Computed values

formula	space group	system	method	remark	result
NaH	Fm-3m	(110) surface, 8.5 Å film	revPBE+D3	doubtful: it includes the strain energy of another functional's geometry	γ_surf 0.76 J m-2
ε-triiron nitride	-	neutral N-site vacancy, cell size N_atoms = 24	PBE	-	density of states within about 0.4 eV of the Fermi energy 0.936 states/eV per atom; spin polarization ratio near the Fermi energy -38.71 %; total magnetic moment per cell 38.26 Bohr magnetons; highest spin moment of any atom 2.502 Bohr magnetons
Ba2ZnPBi	Ima2	-	PET-OMat-S (machine-learned potential)	-	enthalpy of formation -0.76 eV atom⁻¹
orthorhombic Au3AgCs4O4	Fmm2	substitutional Co impurity at the Au site (site 1 of 2), 1/9 substitution	r2SCAN+rVV10	-	total magnetic moment per cell 2 Bohr magnetons; highest spin moment of any atom 1.724 Bohr magnetons